formula	symmetry	system	method	remark	result	measured
Hf2Zr2C3N	R-3m	+1.6% equibiaxial strain in (10-10)	PBE	-	lattice constant a 3.288 Å; lattice constant c 32.70 Å; density 9.484 g/cm³; mean distance to the nearest neighbour 2.312 Å; shortest distance from Hf to its first shell of neighbours 2.315 Å; longest distance from Hf to its first shell of neighbours 2.379 Å	-
InCo3BiS2	R-3m	-3% equibiaxial strain in (0001)	PBEsol	-	lattice constant a 5.188 Å; lattice constant c 13.48 Å; density 8.957 g/cm³; mean distance to the nearest neighbour 2.291 Å; shortest distance from In to its first shell of neighbours 2.700 Å; longest distance from In to its first shell of neighbours 2.700 Å	-
Al2PSb	P-4m2	-	PBE	-	lattice constant a 4.139 Å; lattice constant c 5.880 Å; density 3.407 g/cm³; mean distance to the nearest neighbour 2.494 Å	-
In3P2Sb	P3m1	+2% equibiaxial strain in (0001)	PBEsol	-	lattice constant a 4.378 Å; lattice constant c 10.44 Å; density 5.058 g/cm³; mean distance to the nearest neighbour 2.594 Å; shortest distance from P to its first shell of neighbours 2.537 Å; longest distance from P to its first shell of neighbours 2.632 Å	-
Ge3Si3N8	Pm	-2% equibiaxial strain in (010)	PBEsol	-	lattice constant a 7.662 Å; lattice constant b 3.024 Å; lattice constant c 7.672 Å; density 4.450 g/cm³; mean distance to the nearest neighbour 1.746 Å; shortest distance from N to its first shell of neighbours 1.708 Å	-
α-titanium	P6_3/mmc	-	PBEsol	-	lattice constant a 2.902 Å; lattice constant c 4.591 Å; density 4.747 g/cm³; mean distance to the nearest neighbour 2.842 Å; shortest distance from Ti to another atom 2.842 Å	a = 2.95, c = 4.681 Å (α (hcp), XRD), density = 4540 kg/m³ (at STP)
AlBN2	P3m1	at 8 GPa	rev-vdW-DF2	-	lattice constant a 2.757 Å; lattice constant c 13.82 Å; density 3.605 g/cm³; mean distance to the nearest neighbour 1.656 Å; shortest distance from Al to its first shell of neighbours 1.793 Å; longest distance from Al to its first shell of neighbours 1.861 Å	-
Li3SnC2	Imm2	at 2 GPa	PBE	-	lattice constant a 4.063 Å; lattice constant b 5.553 Å; lattice constant c 17.19 Å; density 2.801 g/cm³; mean distance to the nearest neighbour 1.924 Å; shortest distance from Li to its first shell of neighbours 2.054 Å	-
indium(II) telluride-I	-	-	r2SCAN	-	lattice constant a 8.601 Å; lattice constant c 7.211 Å; density 6.037 g/cm³; mean distance to the nearest neighbour 3.025 Å	a = 8.44, c = 7.13 Å (TlSe type), density = 6.29 g/cm³ (298 K)
BaMnPBi	I4/mmm	under uniaxial strain of -3% in the [001] direction	PBE	not the ground state	lattice constant a 4.422 Å; lattice constant c 22.40 Å; density 6.553 g/cm³; mean distance to the nearest neighbour 2.880 Å; shortest distance from P to its first shell of neighbours 2.450 Å; longest distance from P to its first shell of neighbours 2.450 Å	-
Hf3NbFe8	P3m1	under uniaxial strain of -1.6% in the [0001] direction	PBE	-	lattice constant a 4.927 Å; lattice constant c 7.855 Å; density 10.81 g/cm³; mean distance to the nearest neighbour 2.556 Å; shortest distance from Hf to its first shell of neighbours 2.789 Å; longest distance from Hf to its first shell of neighbours 3.013 Å	-
Ti3CrN	Pm-3m	at 1.5 GPa	PBEsol	-	lattice constant a 4.039 Å; density 5.284 g/cm³; mean distance to the nearest neighbour 2.187 Å; mean distance from the Cr site to its 12 nearest neighbours 2.856 Å	-
ScTaO4 (scandium orthotantalate)	Cmc2_1	at 15 GPa	r2SCAN	-	lattice constant a 3.694 Å; lattice constant b 14.70 Å; lattice constant c 5.036 Å; density 7.041 g/cm³; mean distance to the nearest neighbour 1.924 Å; shortest distance from Sc to its first shell of neighbours 2.020 Å	-
α-tellurium(IV) oxide	-	-1.6% equibiaxial strain in (001)	PBE	-	lattice constant a 4.896 Å; lattice constant c 7.671 Å; density 5.764 g/cm³; mean distance to the nearest neighbour 1.915 Å; shortest distance from O to its first shell of neighbours 1.915 Å; longest distance from O to its first shell of neighbours 1.915 Å	unstrained TeO2 (P41212): density = 5.9 g/cm³; unstrained TeO2 (tetragonal, P41212): a = 4.8 Å
RuCoNiSi6	P3m1	under uniaxial strain of -2.25% in the [0001] direction	PBE	-	lattice constant a 3.868 Å; lattice constant c 9.475 Å; density 5.237 g/cm³; mean distance to the nearest neighbour 2.327 Å; shortest distance from Ru to its first shell of neighbours 2.395 Å; longest distance from Ru to its first shell of neighbours 2.485 Å	-
NaCl-type lithium hydride	-	under uniaxial strain of +1.6% in the [111] direction	PBEsol	-	lattice constant a 3.993 Å; density 0.830 g/cm³; mean distance to the nearest neighbour 1.996 Å; shortest distance from H to its first shell of neighbours 1.996 Å; longest distance from H to its first shell of neighbours 1.996 Å; mean transverse strain -0.057 %	unstrained LiH (NaCl type, Fm-3m): a = 4.08 Å (298 K); unstrained LiH (cubic, Fm-3m): density = 0.78 g/cm³ (298 K)